- ordered Sn$_{0.75}$Ge$_{0.25}$S [P2/c, No. 13]: PBEsol mean distance d$_{avg}$ of the 6 nearest atoms from the S site 2.833 angstrom
- InScY$_2$Na$_4$S$_8$ [C2/m, No. 12]: r2SCAN mean distance d$_{avg}$ of the 6 nearest atoms from the S site 2.789 angstrom
- VMgS$_2$ [C2/m, No. 12]: PBEsol mean distance d$_{avg}$ of the 6 nearest atoms from the S site 2.523 angstrom
- Sn$_2$GeS$_3$ [C2/c, No. 15]: r2SCAN mean distance d$_{avg}$ of the 6 nearest atoms from the S site 2.855 angstrom
- PbSn5S6 [C2/m]: r2SCAN mean distance d$_{avg}$ of the 6 nearest atoms from the S site 2.920 angstrom